With DFT-r2SCAN, we obtain for Fr5HBr4 [I4/m] a volume of 49.1 Å³/atom.

Calculations on SnHf2 [I4/mmm] with DFT-r2SCAN yield a lowest ω_opt(Γ) (< 0 if imaginary) of 146.3 cm^-1.

Calculations on HgCu2SiS4 [Pc] (shear strain of +4.5% between the [001] and [010] directions) with CHGNet 0.3.0 (machine-learned potential) yield a strain-induced change in total energy of 1.090 meV/atom and a shear stress of 0.389 GPa.

With DFT-r2SCAN, we obtain for Zn2Cd4Se3STe2 [C2] a calculated band gap of 1.02 eV.